TbAcFe2O6 in No. 26; r2SCAN+U; density 8.13 g/cm³; energy above competing phases 33 meV/atom
PoTe2 in No. 164; r2SCAN+rVV10; energy of formation 0.0 eV per atom
Ba2La4CuPtO10 in No. 65; r2SCAN; density 7.43 g/cm³; energy above competing phases -4 meV/atom; cohesive energy 6.10 eV/atom
Ni6SiO8 in No. 225, start: HSE06; spin-polarised G0W0 from HSE06; margin from the conduction edge up to the lowest empty d level by G0W0 from HSE06 0.14 eV